HSE06 predicts that Ge7Si3 (R3m) (+1.5% biaxial strain in the (0001) plane) has a computed E$_g$ (direct) of 0.761 eV.

MACE-MPA-0+D3(BJ) (machine-learned potential) gives B3N2P (Cm) (+1.2% uniaxial strain along [010]) (remark: doubtful: it relaxed to a cell whose proportions differ from the given one's by over 8%) a V/N of 7.6 A^3/atom.

LDA predicts that Si (elemental silicon) (R-3m) (under 10 GPa) has a N(E) within ~0.4 eV of E$_F$ of 0.417 states/eV per atom.

PBEsol gives BaSrHfZrO$_6$ (R-3m) (under uniaxial strain of +2% in the [1-100] direction, other dimensions fixed) an energy difference ΔE with respect to the unstrained lattice of 4.801 meV/atom and a uniaxial stress (tension positive) of 5.626 GPa.

PBEsol predicts that Sr2ScNbO6 (I4/m) (+3% uniaxial strain along [100]) (remark: doubtful: the result may have an error that comes from the set-up or the analysis) has an electron effective mass m* of 0.75 m_0.

r2SCAN predicts that a two-dimensional crystal of NbSe$_2$ (niobium(IV) selenide) (biaxial in-plane strain ε = +0.5%) has a mean nearest-neighbour (NN) spacing of 2.610 Å, a thickness d from the bottommost to the topmost atom of 3.309 Å, a minimum first-shell distance around Se of 2.610 Å and a distance from selenium to the furthest atom in its first coordination sphere of 2.610 Å.

PBE predicts that Sn$_3$Si$_2$ (tin silicide) (R3m) (remark: doubtful: it includes the strain energy of another functional's geometry) has an E$_f$ of 0.15 eV per atom.

Measurements on unstrained GaN (zinc blende, F-43m) find an electronic permittivity of 5.35 (single crystal, 300 K). Measurements on unstrained GaN (zincblende, F-43m) find a refractive index of 2.25 (at 1550 nm). PBE+D3(BJ) gives zincblende gallium mononitride (F-43m) (+1.5% biaxial (001) strain at constant perpendicular cell length) an average high-frequency dielectric constant of 6.359 and a static refractive index n(0) averaged over directions of 2.522.